Simulation summary

low-density amorphous InGaZnO₄ (5.24 g/cm³), Zn atom (with a share of the trapped electrons; neighbours O at 1.90, 1.98 and 2.20 Å; nearest metal Ga at 2.51 Å; 1.75 Å from the defect) at an O vacancy (charge 0; the missing O was bonded to 1 Ga and 3 Zn; nearest metals Ga at 1.6 Å, Zn at 1.7 Å, Zn at 2.5 Å, Zn at 2.6 Å and Zn at 3.7 Å) by r2SCAN ΔSCF (remark: not checked against measurements; a learned potential made the glass) -> Zn 2p core-level shift (CLS) from the mean Zn binding energy in the pristine film -0.15 eV